Simulation summary

formula & symmetry & case & theory & remark & result & experiment \\
\hline
NaCaBe$_{2}$(BO$_{3}$)$_{2}$F & Cc, No. 9 & - & r²SCANh, of the electrons alone, at long wavelengths & - & double refraction 0.075; refractive index n 1.582 & - \\
AlCrO$_{3}$ & C2/c, No. 15 & - & r²SCAN+U & - & crystal density 3.89 g/cm³; energy above the lowest-energy combination of other phases 95 meV/atom & - \\
Hf$_{4}$C$_{3}$N & R$\bar{3}$m, No. 166 & - & phonons alone in r²SCAN, at 300 K & - & electron λ$_{mfp}$ (300 K, r2SCAN) 16.0 nm & - \\
ordered Mg$_{0.4}$Cd$_{0.2}$Zn$_{0.4}$Se & Imm2, No. 44 & - & G₀W₀@r²SCAN (with r²SCAN's spin-orbit coupling added) & - & minimum vertical band gap from one-shot GW with spin-orbit coupling 2.83 eV; calculated energy difference between the lowest direct and fundamental quasiparticle gaps (G₀W₀ including spin–orbit coupling) 0.00 eV & - \\
YInS$_{3}$ & P2$_{1}$/m, No. 11 & - & HSE06 with spin-orbit coupling where it matters, at 300 K & - & density of states effective mass of holes calculated with the HSE06 hybrid functional 2.00 m_0 & - \\
Pt$_{5}$Cu$_{2}$Ge & Cmmm, No. 65 & - & DFT (r2SCAN) & - & formation energy from the elements -0.3 eV per atom & - \\
CsCl-type cadmium oxide & - & - & G₀W₀@r²SCAN & - & Fermi-level band narrowing in r2SCAN-based single-shot GW -9 %; width of the occupied bands in r²SCAN-based single-shot GW 4.91 eV; Fermi-level renormalisation factor Z from single-shot GW on r²SCAN 0.611 & - \\
As2Se3 & P21/c & - & Boltzmann equation in r²SCAN+rVV10 & relaxed again to a volume 10% larger than its try's & off-diagonal share of the lattice thermal conductivity at 300 K from r2SCAN Boltzmann transport 4.44 %; κ$_{ph}$ anisotropy ratio (max/min, 300 K, r2SCAN-BTE) 4.71; lattice thermal conductivity along the least conductive direction at 300 K (dispersion-corrected r2SCAN) 0.69 W/m-K; mean phonon Γ/ω (r2SCAN+vdW, 300 K) 1.2 %; directionally averaged lattice thermal conductivity κ$_{L}$ at 300 K from the r2SCAN phonon BTE 1.90 W/m-K & As2Se3 (amorphous): thermal conductivity 0.205 W/(m K) \\
Ag2SnSe2S & Cmc21 & - & AMSET without the carriers' screening of phonons (r²SCAN's bands fitted to HSE06's, with spin-orbit coupling) & - & relative contribution of polar optical phonons to hole scattering in the pure crystal at 600 K 79 %; ratio of the maximum p-type power factor along the best axis to the worst-axis power factor at the same carrier concentration (AMSET, 600 K) 7.8; peak thermoelectric power factor (PF) for holes along the most favorable axis calculated with AMSET at 600 K 25.5 μW/(cm K²); AMSET electrical conductivity at 600 K for a hole concentration of 10¹⁹ cm⁻³ 10 S/cm; hole drift mobility μ computed using AMSET at a carrier density of 10¹⁹ cm⁻³ and 600 K 6 cm2/V·s & - \\
LaTa$_{4}$O$_{12}$ & Im$\bar{3}$m, No. 229 & - & DFT (r2SCAN) & - & shear modulus μ 117 GPa; modulus of elasticity 297 GPa & - \\
Li$_{5}$Ni$_{2}$(PO$_{4}$)$_{3}$ & P$\bar{1}$, No. 2 & - & Boltzmann equation in r²SCAN+U & - & κ$_{C}$/(κ$_{P}$ + κ$_{C}$) at T = 300 K (r2SCAN+U phonon BTE) 42.71 %; mean phonon Γ/ω at 300 K (r2SCAN+U BTE) 5.33 % & - \\
trinickel silicide & Pm$\bar{3}$m, No. 221 & - & DFT (r2SCAN) & - & intermediate principal plasma energy normalized to the largest 1; solar-weighted absorptance of a planar surface 34 %; light transmittance τ$_{v}$ of a layer of thickness 10 nm under daylight illumination 16.8 %; localized surface plasmon resonance quality factor −ε$_{1}$/ε$_{2}$ at 555 nm 0.62; optical reflectivity at a wavelength of 555 nm 69 %; polarised reflectance contrast ΔR at 555 nm 0 points & - \\
HgCd3Se4 & P-43m & - & AMSET without the carriers' screening of phonons (r²SCAN's bands fitted to HSE06's, with spin-orbit coupling) & - & fraction of electron scattering due to polar phonons in the pure crystal at 600 K 97 %; n-type power factor anisotropy at 600 K (AMSET, best-axis peak over worst-axis value at the same doping) 1.0; (S²σ)_max along the best-performing axis (n-type, T = 600 K, AMSET) 3.2 μW/(cm K²); electrical conductivity at an electron concentration of 10¹⁹ cm⁻³ and 600 K (AMSET) 229 S/cm; electron drift mobility μ computed using AMSET at a carrier density of 10¹⁹ cm⁻³ and 600 K 143 cm2/V·s & - \\
chalcopyrite ZnSiP2 & I-42d & temperature: 300 & hybrid DFT (HSE06) & - & maximum directional lattice thermal conductivity κ$_{lat}$ at T = 300 K (BTE with HSE06 force constants) 28.05 W/m-K; average isotopically pure lattice thermal conductivity at 300 K (BTE, HSE06) 28.46 W/m-K; four-phonon scattering fraction for heat-carrying phonons at 300 K (BTE, HSE06) 6.0 %; mean free path above which phonons carry half of the heat at 300 K (Boltzmann transport, HSE06) 519.6 nm; κ$_{L}$ along a at 300 K (HSE06, BTE) 27.17 W/m-K; lattice thermal conductivity κ$_{b}$ at 300 K from HSE06 BTE calculations 27.17 W/m-K & - \\
Y$_{3}$Rh$_{6}$Ga$_{5}$ & Pmmn, No. 59 & (001) facet & DFT (r2SCAN) & - & surface energy σ 1.4 J m-2 & - \\
YAgCr$_{2}$O$_{8}$ & I$\bar{4}$, No. 82 & - & DFT (r2SCAN) & - & atomic volume 12 A^3/atom & - \\